First-principles data

When gaseous CF3SO3H⁺ (doublet, cation of: trifluoromethanesulfonic acid) is calculated with ωB97X-D3(BJ), the Hirshfeld spin population on each F atom is 0.08, the spin population (Hirshfeld) of the carbon atom is 0.23, the spin population (Hirshfeld) of the sulfur atom is 0.17, the Hirshfeld spin population of the OH fragment is 0.06, the lowest Hirshfeld spin population on one O atom that bears no H is 0.14 and the highest Hirshfeld spin population on one O atom that bears no H is 0.17.
We ran ωB97X-D3(BJ) on gaseous NbOF3⁻ (doublet, anion of: trifluorooxoniobium) and found that its Hirshfeld spin population on each F atom is 0.04.
When gaseous HfHF3⁻ (doublet, anion of: trifluorohydridohafnium) is calculated with ωB97X-D3(BJ), the Hirshfeld spin population on each F atom is 0.02.